Simulation summary

crystal; system; method; new chlorine–titanium bond length in the product [angstrom]
anatase TiO2(101) fluorinated to 10.3 F per nm²; ligand transfer F* + SiCl2(CH3)2 → Cl* + SiFCl(CH3)2, which hands Cl to a top Ti atom (originally bonded to 4 O and 2 F), 1.16 nm² surface cell; r2SCAN+rVV10; 2.19